DFT results

Al₂Ga₃N₂Sb₃ in Cm, No. 8 / r2SCAN / cell volume per atom: 20.4 Å³ per atom
MoO₂, (110) surface slab, roughly 10 angstroms thick / HSE06 / N(E) within ~0.2 eV of EF: 0.311 states/eV per atom
Ruddlesden-Popper Ba2SnO4 in I4/mmm / r2SCAN / ΔEf: -2.65 eV atom⁻¹
Al₅PtCo₂Ir₂ in C2/m, No. 12, neutral antisite platinum on the iridium sublattice (Pt_Ir), vs. pure elements, 30 atoms/cell / rMS-RPBEl (remark: doubtful: it includes the strain energy of another functional's geometry) / E_form: -0.15 eV